DFT results

Q: What does r²SCAN+rVV10 give for hexagonal boron nitride ((0001) biaxial strain, ε = -1.5%)?
A: The out-of-plane strain normal to (0001) is -0.322 %.

Task: estimate the r2SCAN result for Ir3CuAl6 in #156 ((0001) biaxial strain, ε = +2%).
Answer: out-of-plane strain normal to (0001) -1.266 %

Q: What does r2SCAN give for Zr4HfSiN2 in #187 ((0001) biaxial strain, ε = +2.4%)?
A: The out-of-plane strain normal to (0001) is -1.636 %.

Task: estimate the r²SCAN+D3(BJ) result for CuAgIrBr6 in #146 ((0001) biaxial strain, ε = -1.2%).
Answer: out-of-plane strain normal to (0001) 1.133 %

Task: estimate the r2SCAN result for Ni7Sn in #187 ((0001) biaxial strain, ε = -1.2%).
Answer: out-of-plane strain normal to (0001) 0.943 %

Q: What does r²SCAN+D3(BJ) give for Hf2ZrSe4Te2 in P-3m1 (+1.5% biaxial strain in the (0001) plane)?
A: The out-of-plane strain normal to (0001) is -0.805 %.

Q: What does r2SCAN give for Ge6Si3C in #160 ((0001) biaxial strain, ε = -1.2%)?
A: The out-of-plane strain normal to (0001) is 0.445 %.

Task: estimate the r2SCAN result for Au5Sn in #155 ((0001) biaxial strain, ε = -1.5%).
Answer: out-of-plane strain normal to (0001) 1.782 %

Task: estimate the r2SCAN result for In2Ga2SeTe3 in #160 ((0001) biaxial strain, ε = -1.2%).
Answer: out-of-plane strain normal to (0001) 0.970 %

Task: estimate the HSE06 result for Mg2ZrPbO6 in #146 ((0001) biaxial strain, ε = +1%).
Answer: out-of-plane strain normal to (0001) -0.735 %

Q: What does r²SCAN+D3(BJ) give for TiNb3S8 in #164 ((0001) biaxial strain, ε = -3%)?
A: The out-of-plane strain normal to (0001) is 1.234 %.

Task: estimate the r2SCAN result for Hf2NiCu3AlGa in #156 ((0001) biaxial strain, ε = +1.5%).
Answer: out-of-plane strain normal to (0001) -0.895 %